Computed values

Within TASK, a V_O defect in the vicinity of the polar-face 4H-SiC/nitrided SiO2 interface (SiO2/Si-face 4H-SiC(0001) after nitridation, within the amorphous SiO2 layer 4.6 Å from interface 1, bonded neighbors of the site: 2 Si) (remark: one site in one model; a metastable level in HSE06; the same calculation in HSE06 missed its lab check) is found to have a +2/+1 trap level above the valence band edge of 4H-SiC of 0.10 eV.